DFT results

formula & space group & system & method & remark & E_surf [J m⁻²] \\
\hline
Sn2NiF6 & P-3, no. 147 & (10-10) surface plane, 10.1 Å film & r²SCAN+rVV10 & doubtful: it includes the strain energy of another functional's geometry & 0.39 \\
Ti2V2Ir & I4/mmm & (110) surface, 8.6 Å film & mBEEF & doubtful: it includes the strain energy of another functional's geometry & 2.36 \\
Rb2OsF6 & Fm-3m & (110) surface, 12.2 Å film & PBEsol & - & 0.13 \\
Ta3W2Ru & P4/mmm, no. 123 & (110) surface plane, 6.8 Å film & PBEsol & - & 3.20 \\
Cu8Ge & I4/mmm, no. 139 & (110) surface plane, 10.7 Å film & LDA & doubtful: it includes the strain energy of another functional's geometry & 1.97 \\
Ni8Sb & I4/mmm, no. 139 & (110) surface plane, 10.6 Å film & GAM & doubtful: it includes the strain energy of another functional's geometry & 2.29 \\
RhCo & C2/m, no. 12 & (001) surface plane, 12.9 Å film & r2SCAN & doubtful: it includes the strain energy of another functional's geometry & 2.15 \\
Bi2InO4F & C2/m, no. 12 & (010) surface plane, 8.5 Å film & SevenNet-l3i5 (machine-learned potential) & - & 0.84 \\
Ni3Au2CuSn6 & P-31m, no. 162 & (11-20) surface plane, 10.6 Å film & PBEsol & - & 1.05 \\
Zr4TiN5 & I4/m, no. 87 & (110) surface plane, 10.0 Å film & r2SCAN & - & 2.33 \\
V5Ir4Pt & P4/mmm, no. 123 & (110) surface plane, 7.7 Å film & PBEsol & - & 3.31 \\
Pb3SSeTe & C2/m, no. 12 & (100) surface plane, 13.0 Å film & PBEsol & - & 0.35 \\
La3Bi7 & Cmmm, no. 65 & (010) surface plane, 13.1 Å film & HISS & doubtful: it includes the strain energy of another functional's geometry & 0.51 \\
Co2Cu5 & C2/m & (100) surface, 4.1 Å film & PET-OMat-S (machine-learned potential) & - & 1.80 \\
AuAg4 & I4/mmm, no. 139 & (110) surface plane, 4.1 Å film & EAM (force field) & - & 1.02 \\
IrP2 & P21/c & (010) surface, 5.8 Å film & r2SCAN & - & 1.72 \\
Au5Cu3 & P4/mmm, no. 123 & (110) surface plane, 4.0 Å film & AM05 & doubtful: it includes the strain energy of another functional's geometry & 1.60 \\
Pb2SeTe & I41/amd & (100) surface, 15.7 Å film & PBEsol & doubtful & 0.18 \\
HfVGa & P4/nmm & (100) surface, 5.5 Å film & r2SCAN & - & 2.46 \\
RhCo2Ni & P4mm, no. 99 & (110) surface plane, 5.4 Å film & SevenNet-l3i5 (machine-learned potential) & - & 2.20 \\
TiIn3 & I4/mmm, no. 139 & (100) surface plane, 6.2 Å film & r2SCAN & - & 1.07 \\
URuB4 & Cmmm, no. 65 & (010) surface plane, 4.7 Å film & PBEsol & - & 3.20 \\
Ba6PdAg5 & Cmmm & (100) surface, 8.4 Å film & r2SCAN & - & 0.46 \\
Ta3Mo & Pmma, no. 51 & (100) surface plane, 11.5 Å film & WC & doubtful: it includes the strain energy of another functional's geometry & 2.73 \\
KLiO & Cmce, no. 64 & (010) surface plane, 9.5 Å film & HSE06 & - & 0.88 \\
CaAs2 & Pnma & (001) surface, 5.2 Å film & r²SCAN+D3(BJ)+SOC & doubtful: it includes the strain energy of another functional's geometry & 0.89 \\
TiNi4Cu3 & I4/mmm & (100) surface, 3.6 Å film & HSE06 & doubtful: it includes the strain energy of another functional's geometry & 1.91 \\
Ca2Ag & I4/mmm, no. 139 & (100) surface plane, 7.3 Å film & r²SCAN+SOC & doubtful: it includes the strain energy of another functional's geometry & 0.75 \\
L12 ScRh3 & - & (311) surface plane, 5.8 Å film & HISS & doubtful: it includes the strain energy of another functional's geometry & 2.37 \\
TiTa4W5 & P4/mmm, no. 123 & (101) surface plane, 9.4 Å film & PET-MAD-S 1.6 (machine-learned potential) & - & 3.42 \\
perovskite ScCrO3 & - & (001) surface plane, 7.5 Å film & HSE06 & not the ground state & 1.78 \\
KAsF6 & C2/m & (010) surface, 15.4 Å film & r²SCAN+D4 & - & 0.14 \\